{"compound": "a-InGaZnO4 at a low density of 4.75 g/cm³", "system": "Ga atom (bonded to 4 O; 3.57 Å from the defect) at an O vacancy holding one H (charge -1; as H on metal; the missing O was bonded to 2 In, 1 Ga and 1 Zn; nearest metals Ga at 1.7 Å, Zn at 2.6 Å, In at 2.6 Å, In at 3.0 Å and Zn at 3.4 Å)", "method": "DFT (r2SCAN)", "remark": "such values missed their lab check; a learned potential made the glass; it may ionize in a larger cell; metals trap two of the electrons, and in HSE06 such forms are almost never as stable as charge +1; includes a lasting rearrangement of the glass", "⁷¹Ga quadrupolar coupling constant C_Q [MHz]": 19.1, "electric field gradient asymmetry parameter": 0.40}